Computed values

Au2C2N2OS [Pm], same cell size and shape as Ag2N2C2SO
functional: rVV10
remark: without LO-TO splitting
highest optical phonon frequency at Γ: 2149 cm⁻¹